Simulation summary

HSE gives extra O atom at an interstitial site near the amorphous HfO2/amorphous InGaZn4O7 interface (4.3 Å deep in the a-HfO2 layer measured from interface 1, with bonds to 2 Hf and 1 O when charged +2, and to 3 Hf when charged -2) (remark: one site in one model; a metastable level; not converged with the cell's size; this method missed its lab check) a (-1/-2) charge transition level above the VBM of amorphous InGaZn4O7 of 1.48 eV, an E_c − E(-1/-2), amorphous InGaZn4O7 of 0.99 eV, a (-1/-2) charge transition level above the VBM of amorphous HfO2 of 1.31 eV and an E_c − E(-1/-2), amorphous HfO2 of 4.24 eV.
HSE predicts that extra Cu atom at an interstitial site near the amorphous Al2O3/amorphous InGaZn4O7 interface (1.8 Å from interface 1 in a-Al2O3, bonded to 4 O for q = +3 and to 4 O for q = +1) (remark: one site in one model; the glass itself may hold the carrier; not converged with the cell's size; this method missed its lab check) has a (+3/+2) charge transition level above the VBM of amorphous InGaZn4O7 of 0.23 eV, an E_c − E(+3/+2), amorphous InGaZn4O7 of 2.24 eV, a (+3/+2) charge transition level above the VBM of amorphous Al2O3 of 0.19 eV and an E_c − E(+3/+2), amorphous Al2O3 of 5.25 eV.